We ran r2SCAN on rhabdophane-type SmPO4 (space group P6_422) and found that its second-order elastic constant C11 is 184 GPa, its second-order elastic constant C12 is 65.3 GPa, its second-order elastic constant C13 is 62.8 GPa, its second-order elastic constant C33 is 259 GPa and its second-order elastic constant C44 is 47.3 GPa.
We ran r²SCAN+rVV10 on K2As2P (space group Fmmm) and found that its second-order elastic constant C44 is 11.8 GPa, its second-order elastic constant C55 is 5.8 GPa and its second-order elastic constant C66 is 14.1 GPa.